| compound | symmetry | system | method | theoretical band gap [eV] |
|---|---|---|---|---|
| PbHgTe2 | P3m1 | sheet, 1 layer | rev-vdW-DF2 | 0.46 |
| Mo2S3Te | Cm | sheet, 1 layer | DFT (LDA) | 1.36 |
| trigonal Al$_{3}$P$_{2}$As (11$\bar{2}$0) surface | No. 156 | 5.9 Å thin film | DFT-HSE06 | 0.98 |
| LiAlO2 | P41212 | - | HSE06@PBE | 6.44 |